DFT results

Compound & Space group & System & Theory & Remark & Result \\
\hline
monoclinic Y2STeSe & Cm & - & MACE-MPA-0+D3(BJ) (machine-learned potential) & - & volume per atom 28.3 Å³/atom \\
NbMoS$_{2}$Se$_{2}$ & C2/m, monoclinic & free-standing 2D crystal, N = 2 layers & r2SCAN+D3(BJ) & - & ⟨d$_{NN}$⟩ 2.458 angstrom; thickness excluding van der Waals radii 9.745 angstrom; average layer-to-layer distance 6.289 angstrom \\
SnGeS$_{2}$Se$_{2}$ & P2$_{1}$/m, monoclinic & free-standing 2D crystal, N = 3 layers & r2SCAN+rVV10 & doubtful & ionization potential 6.45 eV \\
Lu2TiO5 & Cmcm & (001) surface, 10.3 Å film & HSE03 & - & computed direct band gap 4.300 eV \\
MgGa2S2Te2 & P1 & - & MACE-MPA-0 (machine-learned potential) & - & ΔH$_{f}$ -0.68 eV/atom \\
La$_{2}$BiTe & R$\bar{3}$m, rhombohedral & selenium dopant on a tellurium site, on 1 of 7 sublattice sites & rev-vdW-DF2 & - & average DOS within approximately ±0.4 eV of the Fermi level 0.525 states/eV per atom \\
TaCo$_{2}$ & Fd$\bar{3}$m, cubic & - & GGA-PBEsol & - & average DOS within approximately ±0.4 eV of the Fermi level 1.399 states/eV per atom; spin polarization P close to the Fermi level -9.94 %; largest atomic spin magnetic moment 0.292 μB \\
Co$_{8}$Al$_{3}$B & P422, tetragonal & - & r²SCAN & - & average DOS within approximately ±0.4 eV of the Fermi level 0.734 states/eV per atom; spin polarization P close to the Fermi level -66.74 %; largest atomic spin magnetic moment 1.548 μB; ΔH$_{mix}$ relative to Co$_{2}$B (I4/mcm) and Co$_{2}$Al (I4/mcm) 46.37 meV atom⁻¹ \\
(11$\bar{2}$0)-oriented ZnAlPS surface & R3m, rhombohedral & film 5.7 angstroms in thickness & r²SCAN & - & computed direct band gap 1.490 eV \\
ZrWMo$_{2}$S$_{8}$ & P3m1, trigonal & neutral missing sulfur atom (site 8 of 8), relative to the pure elements, supercell of 36 atoms & PET-OMAD-S (machine-learned potential) & doubtful: it includes the strain energy of another functional's geometry & defect formation enthalpy ΔH$_{f}$ 2.41 eV \\
Nb$_{6}$CrGa$_{2}$ & P31m, trigonal & germanium dopant on a gallium site, on 1 of 6 sublattice sites & GGA-PBEsol & - & substitution energy -0.70 eV \\
Y$_{3}$CoAl$_{3}$Si$_{2}$ & P31m, trigonal & neutral antisite cobalt on the silicon sublattice, relative to the pure elements, supercell of 27 atoms & HSE & doubtful: it includes the strain energy of another functional's geometry & defect formation enthalpy ΔH$_{f}$ 2.33 eV \\
ordered ZnS$_{0.5}$Se$_{0.5}$ & P1, triclinic & neutral antisite selenium on the sulfur sublattice (site 2 of 3), relative to the pure elements, supercell of 36 atoms & HSE & doubtful: it includes the strain energy of another functional's geometry & defect formation enthalpy ΔH$_{f}$ 0.23 eV \\
Pt$_{2}$CoNiAl$_{6}$ & Pm, monoclinic & - & PET-OMat-S (machine-learned potential) & - & ΔH$_{f}$ -0.75 eV/atom \\
Sb$_{4}$S$_{2}$SeTe$_{3}$ & Cm, monoclinic & free-standing 2D crystal, N = 2 layers & HSE06+D3(BJ) & - & computed direct band gap 0.494 eV \\
Ir4Cu & I4/m & - & r²SCAN & - & lattice parameter along the a axis 6.008 angstrom; c lattice constant 3.811 angstrom \\